AgRh2Ba4 in I-42d by HSE → density of states within about 0.4 eV of the Fermi level 0.411 states/eV per atom
NiY6Br10 in P-1, Te substitutional on Br (Te_Br) (site 4 of 5), substituted fraction x = 1/20 by HSE → lattice constant a 7.335 Å, lattice constant b 9.063 Å, lattice constant c 9.187 Å, mean distance from the doped site to its 2 nearest neighbours 2.874 Å, change in volume per atom 0.455 %